Relaxed structures from a DFT study of the reaction TiCl4* + H* → TiCl3* + HCl* on Al-terminated Al3Ti(110) precovered with 17.1 H per nm²

They can include metastable forms and reference structures, such as a clean host or a free molecule. Learned potentials proposed many of the starting structures, and made any amorphous part.

A slab (Al66H24Ti18), relaxed in rev-vdW-DF2 with the first 48 atoms held:
108
Lattice="10.842 0 0 -2.7105 12.9145 0 0 0 25" pbc="T T F"
Al 1.355 2.152 6
Al 4.066 2.152 6
Al 6.776 2.152 6
Al 9.487 2.152 6
Al -1.355 6.457 6
Al 1.355 6.457 6
Al 4.066 6.457 6
Al 6.776 6.457 6
Al -1.355 10.762 6
Al 1.355 10.762 6
Al 4.066 10.762 6
Al 6.776 10.762 6
Al 0 0 7.355
Ti 2.711 0 7.355
Al 5.421 0 7.355
Ti 8.132 0 7.355
Ti 0 4.305 7.355
Al 2.71 4.305 7.355
Ti 5.421 4.305 7.355
Al 8.132 4.305 7.355
Al 0 8.61 7.355
Ti 2.711 8.61 7.355
Al 5.421 8.61 7.355
Ti 8.131 8.61 7.355
Al 1.355 2.152 8.71
Al 4.066 2.152 8.71
Al 6.776 2.152 8.71
Al 9.487 2.152 8.71
Al -1.355 6.457 8.71
Al 1.355 6.457 8.71
Al 4.066 6.457 8.71
Al 6.776 6.457 8.71
Al -1.355 10.762 8.71
Al 1.355 10.762 8.71
Al 4.066 10.762 8.71
Al 6.776 10.762 8.71
Ti 0 0 10.066
Al 2.711 0 10.066
Ti 5.421 0 10.066
Al 8.132 0 10.066
Al 0 4.305 10.066
Ti 2.71 4.305 10.066
Al 5.421 4.305 10.066
Ti 8.132 4.305 10.066
Ti 0 8.61 10.066
Al 2.711 8.61 10.066
Ti 5.421 8.61 10.066
Al 8.131 8.61 10.066
Al -1.34 10.744 11.339
Al 1.327 2.122 11.448
Al 6.785 2.168 11.393
Al 9.487 2.177 11.444
Al -1.35 6.482 11.393
Al 1.358 6.456 11.404
Al 4.067 6.485 11.422
Al 6.763 6.486 11.4
Al 1.364 10.734 11.41
Al 4.071 10.724 11.395
Al 6.78 10.754 11.366
Al 4.05 2.148 11.547
Al 2.682 4.233 12.679
Al 8.108 4.31 12.671
Al -0.036 8.719 12.748
Al -2.63 12.721 12.677
Al 5.474 0.101 12.785
Ti -0.034 4.336 12.834
Ti 2.699 8.612 12.805
Ti 8.146 8.586 12.802
Al 5.446 8.712 12.75
Ti 5.402 4.335 12.859
Ti 0.02 12.813 12.869
Ti 5.543 12.893 12.969
H 9.662 1.075 13.431
H 4.022 12.134 13.798
H 3.914 4.789 13.927
H 9.314 4.836 13.937
H 1.525 12.298 13.894
Al 6.84 2.232 13.98
H 1.419 4.612 13.962
H 6.855 4.898 13.954
Al 6.816 10.644 14.018
Al -1.398 10.664 13.991
Al 1.279 1.987 14.097
Al 1.298 6.452 14.132
Al -1.346 6.657 14.122
Al 6.668 6.694 14.128
H 1.334 8.354 14.061
Al 4.01 6.659 14.18
Al 1.356 10.509 14.298
H 2.74 0.818 14.429
H 5.563 1.132 14.363
H -0.271 3.251 14.373
Al 4.041 10.329 14.364
Al 4.004 2.166 14.497
H 5.514 3.401 14.455
H 3.335 8.391 14.499
H -0.462 12.021 14.489
H 7.887 0.838 14.561
H 6.179 12.141 14.566
H 2.391 2.941 14.925
H 8.029 3.057 14.867
Al 9.449 1.968 15.015
H 0.276 1.245 15.216
H 2.63 6.165 15.266
H 0.971 10.446 15.857
H 4.473 10.502 15.902
H 4.265 2.025 16.066
H 9.28 1.88 16.59
